Within RPBE on rescaled PBEsol geometries, a freestanding (111) thin film (t = 1.2 nm) of Co (cobalt) (space group Fm-3m, cubic) (conduction along [1-21] at 300 K, 6 atomic planes thick) (remark: not checked against measurements) is found to have a ballistic conductance per width (Fermi level shifted by -0.2 eV) of 19.2 G₀/nm, a ballistic conductance per width (Fermi level shifted by -0.1 eV) of 17.5 G₀/nm, a ballistic conductance per width (Fermi level shifted by +0.1 eV) of 19.2 G₀/nm and a ballistic conductance per width (Fermi level shifted by +0.2 eV) of 20.5 G₀/nm. The reaction Mo(CO)6 → Mo(CO)5* + CO at a full inhibitor layer of pivalic acid (bound by tBuCOOH + OH* → C5H9O2* + H2O; 3.6 per nm²) on a-Al2O3 slab with 7.2 surface OH per nm² (10 Pa gas pressure, 1.11 nm² cell) was studied in transition-state theory on optB88-vdW//r2SCAN+rVV10 (remark: not checked against measurements; from a constrained structure, not a true saddle; one patch of a glass that a learned potential made; the slab has a lower form; with estimated vibrations), where its log10 of the rate constant of the reaction from the adsorbed state in s⁻¹ (250 °C) equals -45.9. the gas-phase dissociation SH(OMe) → SH + OCH3 was studied in CCSD(T)//ωB97X-D3(BJ) (remark: not checked against measurements), where its bond dissociation energy at 0 K equals 2.53 eV. a reaction intermediate of IrCl3 + H2 → IrH2Cl3 (oxidative addition, gas phase) (triplet spin state, new bonds formed and old bonds not yet broken) was studied in ωB97M-V//ωB97X-D3(BJ) (remark: not checked against measurements; strong spin-orbit coupling is left out), where its enthalpy at 298 K relative to the separated reactants equals -57.5 kJ/mol.